1. a Ga dangling bond (backed by two As and one O) with added Cl near the interface of Al2O3 on cation-terminated In0.5Ga0.5As(001), 0.3 Å into the In0.5Ga0.5As from interface 2, the lower cation-terminated (001) face of In0.5Ga0.5As against Al2O3: HISS (remark: one site in one model; one charge is only metastable; a lower structure may be missing; the passivant also bonds to other atoms; the same calculation in HSE06 missed its lab check) ε(0/-2) − E$_{VBM}$, In$_{0.5}$Ga$_{0.5}$As 1.53 eV